Simulation summary

## diamond-cubic germanium, complex formed by interstitial fluorine and a lattice vacancy, at the measured lattice, charge -3, atom: Ge with 1 F at 1.79 Å and 3 Ge at 2.42 to 2.43 Å, 1.8 Å from the defect
r2SCAN results
ground-state q_Bader(Ge): 0.51 e
change in Ge Bader charge relative to the perfect crystal: 0.51 e